DFT results

According to DFT-r2SCAN, Pa2EuBa3O9 [C2] has a Eu magnetic moment of 6.55 μ_B and a Pa magnetic moment of 0.07 μ_B.
According to r²SCAN+U, CeCsI4 [C2/c] has a Ce magnetic moment of 1.02 μ_B.
According to DFT-r2SCAN, Ir3Rh2Ni [C2/c] has a Ni magnetic moment of 0.75 μ_B and a Rh magnetic moment of 0.19 μ_B.
According to DFT-r2SCAN, V2Rh3Pt4 [C2/m] has a V magnetic moment of 0.72 μ_B.
According to DFT-r2SCAN, AlNi14Sb [P4/mmm] has an Al magnetic moment of -0.04 μ_B.
At the DFT-r2SCAN level, Al2Pt9Ni [P4/mmm] shows a Ni magnetic moment of 1.08 μ_B.
At the DFT-r2SCAN level, Ni6IrZn [P4/mmm] shows an Ir magnetic moment of 0.84 μ_B and a Zn magnetic moment of -0.03 μ_B.
According to DFT-r2SCAN, AuCo4Ta [F-43m] has a Ta magnetic moment of -0.50 μ_B, a Co magnetic moment of 1.77 μ_B and an Au magnetic moment of -0.04 μ_B.